Ba1 Gd1 S2 (R-3m), -2.4% (0001) biaxial strain / PET-OMat-S (machine-learned potential) / average volume per atom 26 Å³ per atom